Simulation summary

intermetallic HfRu3Ga2 (space group No. 164), 99Ru Mössbauer spectrum by r2SCAN => mean isomer shift against Ru metal -0.48 mm/s
Li2HgZnCl6 (space group R3) by r2SCAN => volume 21 Å³/atom